Calculated properties

Formula  Case  Theory  Remark  Result
dimer-reconstructed Si(100)-(2×1) surface with each dimer atom capped by one Cl  etch step (*Ge)2SiCl2 → the surface without it + SiCl2(g) (SiCl2 leaving; once the site has reacted with 1 Cl2; Ge in place of two of the site's Si neighbours), 1.18 nm² cell  RPBE//r2SCAN+rVV10  r2SCAN+rVV10 missed its lab check on barriers; a lower path may exist; includes the strain of a crowded layer  activation barrier 0.16 eV; reverse barrier (from the adsorbed products) 0.67 eV; overall barrier (largest rise from any state to a later one, desorption included) 0.16 eV
amorphous SiO2 surface with 1.4 free OH/nm²  etch step (*O)2SiF2 + HF(g) + HF(g) → (*O)SiF3 + *OH + HF(g) (HF breaking the Si-O back bond, with a second HF as the proton's relay; once the site has reacted with 1 HF), at the Si that starts bonded to F at 1.58, F at 1.58, O at 1.59 and O at 1.60 Å, whose 1.60 Å bond breaks, 1.45 nm² cell  rev-vdW-DF2//r2SCAN+rVV10  r2SCAN+rVV10 missed its lab check on barriers; a lower adsorbed state, with the proton already passed, may exist; one patch of a glass that a learned potential made; one site of one small amorphous model; the surface is metastable, as it has a lower form  activation barrier (from the adsorbed state) 0.61 eV